formula	case	theory	remark	result
bare (110) face of tungsten	reaction [C2H3O2]* + Ta(NMe2)5 → NMe2* + [C2H3O2]Ta(NMe2)4* (Ta(NMe2)5 = pentakis(dimethylamido)tantalum) at a full inhibitor layer of acetic acid (bound by AcOH → C2H3O2* + ½ H2; 7.4 per nm²), less one molecule per cell,, simulation cell cross-section 1.48 nm²	rev-vdW-DF2//r2SCAN+rVV10	not checked against measurements; from a constrained structure, not a true saddle	transition-state energy (relative to the separated reactants) 7.82 eV; activation barrier (from the adsorbed state) 8.33 eV
amorphous SiO2 with 4.1 OH per nm²	reaction O-H* + HfCl4 → O-HfCl3* + HCl at a full inhibitor layer of butyltrihydroxysilane (bound by Si(nBu)(OH)3 + H* → SiC4H11O2* + H2O; 2.8 per nm²), 1.45 nm² cell	ωB97M-V//r2SCAN+rVV10	not checked against measurements; one patch of a glass that a learned potential made; the slab has a lower form	transition-state energy (relative to the separated reactants) -0.44 eV; activation barrier (from the adsorbed state) 1.39 eV; shift of the transition-state energy by the inhibitor (inhibited less uninhibited surface, each at its best site) 0.27 eV; reaction energy (from the separated reactants to the adsorbed products) -0.66 eV; reaction energy (from the separated reactants to the separated products) -0.39 eV